Pt5O8 (F-43m) | r2SCAN+rVV10 | formation energy: -0.27 eV/atom
HfPtO4 (C2/m, No. 12) | r2SCAN+rVV10 (remark: doubtful: it includes the strain energy of another functional's geometry) | formation energy: -2.08 eV/atom
Mg2Zn3Se3Te2 (R3m) | r2SCAN | formation energy: -0.92 eV/atom
As2Sb2Te3 (R-3m) | mBEEF (remark: doubtful: it includes the strain energy of another functional's geometry) | formation energy: 0.01 eV/atom
Co4AsP3O4 (Cm, No. 8) | HSE06 (remark: doubtful: it includes the strain energy of another functional's geometry) | formation energy: -0.97 eV/atom
Ga2Sb2STe5, sheet | LDA (remark: doubtful: it includes the strain energy of another functional's geometry) | formation energy: -0.12 eV/atom
Cu3FePdNi3 (P4mm, No. 99) | r2SCAN (remark: doubtful: it includes the strain energy of another functional's geometry) | formation energy: 0.02 eV/atom
Ti5Co6Cu (Immm, No. 71) | PBEsol | formation energy: -0.37 eV/atom